Computed values

crystal  space group  system  functional  remark  result
the gas-phase reaction TiF(OH)3 → Ti(OH)3 + F  -  -  ωB97M-V//PBE0-D3(BJ)  -  bond dissociation enthalpy, ΔH_298 549.0 kJ/mol; G(products) − G(reactants) at 298 K and 1 bar 507 kJ/mol; G(products) − G(reactants) at 500 K and 1 bar 479 kJ/mol; G(products) − G(reactants) at 700 K and 1 bar 450 kJ/mol
periclase (magnesium oxide)  -  C interstitial migration, path: the lowest for long-range travel, charge +4  HSE  not checked against measurements  lowest principal component of the activation elastic dipole tensor, transition state minus the orientation average of the ground state (positive if the crystal expands) -8.5 eV; intermediate principal value of the saddle-point elastic dipole tensor relative to the orientation-averaged ground state (positive = expansive) 5.2 eV; highest principal value of the activation elastic dipole tensor (saddle point minus orientation-averaged ground state, positive for expansion) 18.8 eV
hydroxylated monoclinic ZrO₂(-111) facet bearing 4.5 bridging OH groups per square nanometer  -  reaction O-H* + Mo(NtBu)2(NMe2)2 → O-Mo(NtBu)(NHtBu)(NMe2)2* (Mo(NtBu)2(NMe2)2 = bis(tert-butylimido)bis(dimethylamido)molybdenum), lateral cell area 1.33 nm², under 10 Pa of gas  transition-state theory on rev-vdW-DF2//r²SCAN+rVV10  this method missed its lab check on sticking probabilities; includes a rearrangement of the surface  log10 of the surface reaction rate constant relative to the adsorbed state, k in s⁻¹, T = 250 °C 9.9
free-standing 2H-WSe₂ monolayer containing Re_W beside V_Se  -  -  dielectric-dependent range-separated hybrid r²SCAN  such values missed their lab check  trap level Et − Ev (1+/0) 0.70 eV; trap depth Ec − Et (1+/0) 1.88 eV; position of the +1/0 defect transition level relative to E_vac -5.07 eV; trap level Et − Ev (0/1-) 1.84 eV; trap depth Ec − Et (0/1-) 0.73 eV; position of the 0/-1 defect transition level relative to E_vac -3.92 eV
hydroxylated (001) face of monoclinic-phase HfO₂ bearing 7.6 bridging OH groups per square nanometer  -  N atom (in C6H18N3Sn; bonded to 2 C and Sn, and to Hf of the surface) of the adsorbed product of the step O-H* + Sn(NMe2)4 → O-Sn(NMe2)3* + HNMe2, θ = 0.95 nm⁻²  HSE06 ΔSCF on r²SCAN+rVV10 geometries  not checked against measurements; the product may have lower forms  N 1s core-level shift (CLS) referenced to N with 2 C and one Sn as bonded neighbors in the isolated Sn(NMe2)4 molecule -0.12 eV
layered hexagonal (held flat) Al0.67Sc0.33N with Ca on 12.5% of the cation sites and compensating vacancies on 4.17% of the N sites  -  stress-free, one quasi-random Al26Sc16Ca6N46 cell  r²SCAN  not checked against measurements  energy referenced to the wurtzite polymorph 51.4 meV per formula unit
NiSi₂ (nickel disilicide)  Fm-3m  suspended (100)-oriented film, 0.45 nm in thickness,, 3 atomic layers thick, Si-terminated top and bottom, current in the [011] direction at 300 K  r²SCAN  not checked against measurements  ballistic conductance per width G/W at -0.2 eV relative to the Fermi level 8.37 G₀/nm; ballistic conductance per width G/W at -0.1 eV relative to the Fermi level 8.75 G₀/nm; ballistic conductance per width G/W at +0.1 eV relative to the Fermi level 8.66 G₀/nm; ballistic conductance per width G/W at +0.2 eV relative to the Fermi level 8.60 G₀/nm
scission of surface-bound CHNH into surface-bound CH and NH on Cu(111)  -  -  optB88-vdW//rev-vdW-DF2  not checked against measurements  reaction energy at infinite separation of the adsorbed species 0.81 eV
bond scission of adsorbed CCHCH₂CHCCH₂CH₂CO that gives CCHCH₂CHCCHCH₂CO* and H* on iridium (111)  -  -  harmonic transition-state theory on RPBE//rev-vdW-DF2  -  log10 kf(200 °C) in s⁻¹ 3.2; log10 kf(300 °C) in s⁻¹ 5.0; log10 kf(400 °C) in s⁻¹ 6.2; log10 of the reverse rate coefficient in s⁻¹ per surface site at 300 °C, for unit coverages of the reacting species 4.0
gas-phase reaction Si(iBu)Cl3 → SiHCl3 + Me2C=CH2  -  -  ωB97M(2)//PBE0-D3(BJ)  not checked against measurements  ΔrH(298 K) 128.3 kJ/mol
HfZrO4  Pc  C on O's site next to interstitial H, polar orthorhombic phase, Hf and Zr in alternate (001) planes, charge +3, at a 3-fold site of O, C1 symmetry, local vibrational mode: the 3rd highest of 5, a bend or wag of H across its bond to C  r²SCAN  the structure may be metastable in r2SCAN  kinetic energy distribution (KED) fraction for the H atom in the defect 0.74; kinetic energy distribution (KED) fraction for the C atom in the defect 0.19; squared amplitude of the normalised mass-weighted eigenvector on one O atom at a distance of 1.44 Å from the defect C 0.04; squared amplitude of the normalised mass-weighted eigenvector on one O atom at a distance of 1.46 Å from the defect C 0.04
ZnF2(110)  -  ligand transfer F* + TiCl4 → Cl* + TiFCl3, which hands Cl to a top Zn atom (originally bonded to 5 F), 1.65 nm² cell  rev-vdW-DF2//r²SCAN+rVV10  not checked against measurements  adsorption energy before reaction (negative if bound) -1.15 eV; ΔEr from isolated reactants to desorbed products -0.41 eV; ΔE_rxn (separated reactants → adsorbed products, before desorption) -0.44 eV; product desorption energy 0.03 eV
N₂H₄* → 2 NH₂* on F-precovered Mo(110) (7.1 F/nm²)  -  surface cell area 1.12 nm²  RPBE//rev-vdW-DF2  the layer rearranges into a higher form than its reference, and a lower one may exist; any barrier to entering the layer is left out  saddle-point energy with respect to the gaseous reactant -0.35 eV
gaseous NI2⁻  -  triplet, in loosely held pieces, anion of: nitrogen diiodide  ωB97X-D3(BJ)  -  Hirshfeld charge on N -0.29 e; algebraically smallest Hirshfeld charge of an individual iodine atom -0.76 e; maximum Hirshfeld atomic charge q_max(I) 0.05 e; Hirshfeld spin density on N 1.64; minimum I atomic spin population (Hirshfeld) 0.00; highest Hirshfeld-partitioned spin population at a single I center 0.36
Al₂O₃/GaN(0001) stack  -  O atom (bonded to 1 Al at 1.78 Å and 1 Ga at 1.85 Å with an angle of 121°; 0.9 Å into the amorphous Al2O3 from the interface at the Ga face (0001) of GaN) in a stack  PBEsol ΔSCF on HSE06 geometries  atoms' shifts narrowly missed their lab check; one small model of the interface; the glass has partly ordered  oxygen 1s binding energy minus its average over the interior of the amorphous Al₂O₃ layer -1.41 eV; initial-state shift ΔEB of the O 1s level relative to its mean in the interior of the amorphous Al₂O₃ -0.53 eV; ΔBE(O 1s) from final-state screening (vs. a-Al₂O₃ interior average) -0.88 eV
gas-phase reaction Cd(NH2)2 → Cd(NH2) + NH2  -  -  a collision-limit estimate on ωB97M-V//PBE0-D3(BJ)  not checked against measurements  log10 of the upper limit to the high-pressure-limit rate constant (s⁻¹) at 200 °C -14.6; log10 of the upper limit to the high-pressure-limit rate constant (s⁻¹) at 300 °C -8.9; log10 of the upper limit to the high-pressure-limit rate constant (s⁻¹) at 400 °C -5.0
the aqueous cleavage of the Ga-P bond of Ga(OH)2(H2O)-PH2 (a cluster model of GaP) by HF  -  6 further explicit waters, etchant at 1 mol/L, a path on which the metal first binds the new group  ωB97M-V/SMD//B3LYP-D4  this method missed its lab check; in ωB97M-V/SMD it lies below a neighboring minimum, so is no barrier from that side; includes the metal's uptake of water; the metal may hold too few waters  Gibbs energy ΔG of the Ga–P bond-breaking transition state TS3 at 25 °C referenced to infinitely separated reactants -21.4 kJ/mol
single Sn atom on unsupported 1H-phase WS₂ monolayer with one substitutional O at an upper-face S site  -  at the first-order saddle point of the penetration path  r²SCAN+rVV10  -  out-of-plane position relative to the sheet center plane -1.62 Å; net Bader charge of Sn 0.87 e; m_Hirshfeld(Sn) 0.00 μB; total magnetization 0 μB; shortest Sn-S distance 2.26 Å; shortest Sn-W distance 2.52 Å
HfCl₄ adsorbed on the clean Ag(111) surface  -  molecular adsorption, coverage 0.87 nm⁻²  vdW-DF2  the same calculation in r2SCAN+rVV10 missed its lab check  binding energy to the surface (negative if bound) -0.38 eV
oxygen vacancy (V_O) close to the interface between amorphous ZrO₂ and amorphous Al₂O₃  -  site with 1 Al and 2 Zr neighbors in amorphous Al₂O₃, 0.1 Å away from interface 1  HSE  one site in one model; one charge is only metastable; the glass itself may hold the carrier; this method missed its lab check  (-1/-2) charge transition level above the VBM of amorphous ZrO₂ 5.08 eV; trap depth below the conduction band of amorphous ZrO₂, -1/-2 transition -0.02 eV; (-1/-2) charge transition level above the VBM of amorphous Al₂O₃ 5.13 eV; trap depth below the conduction band of amorphous Al₂O₃, -1/-2 transition 0.31 eV
amorphous 1:1:4 indium-gallium-zinc oxide  -  O atom (bonded to 4 Zn; 3.24 Å from the defect) at an O vacancy (charge 0; the missing O was bonded to 4 Zn; nearest metals Zn at 1.7 Å, Zn at 1.8 Å, Zn at 2.0 Å, Zn at 2.1 Å and Zn at 2.8 Å)  r²SCAN  not checked against measurements; a learned potential made the glass; with the core hole its sign may differ  initial-state O 1s binding energy relative to the average for oxygen in the defect-free film 0.03 eV; change in the atom's initial-state O 1s binding energy on introducing the defect -0.06 eV
alpha-alumina  -  Al vacancy, defect charge -2, electron spin 1/2, point symmetry ~C1  DD-PBE0 on HSE06 geometries  -  net unpaired spin on all aluminum atoms combined -0.02 electrons; net unpaired spin on all oxygen atoms combined 1.02 electrons
gaseous SnPhCl2  -  name: dichloro(phenyl)tin  ωB97M-V//ωB97X-D3(BJ)  not checked against measurements  adiabatic electron affinity 3.31 eV
amorphous 1:1:2 indium-gallium-zinc oxide  -  In atom (neighbours O at 2.11, 2.12, 2.13, 2.15 and 2.19 Å; nearest metal Zn at 2.89 Å; 3.03 Å from the defect) at an O vacancy holding two H (charge +1; as two H on metals; the missing O was bonded to 1 Ga and 2 Zn; nearest metals Ga at 1.9 Å, Zn at 2.0 Å, Zn at 2.2 Å, Zn at 3.2 Å and Ga at 3.3 Å)  LAK on r²SCAN geometries  a learned potential made the glass; the structure isn't a minimum in HSE06; this form is never the stable one in HSE06  site-projected s spin magnetisation (PAW sphere) -0.002 electrons; p-electron spin moment of the atom within its PAW sphere -0.003 electrons; d-orbital spin population in the atom's PAW sphere 0.000 electrons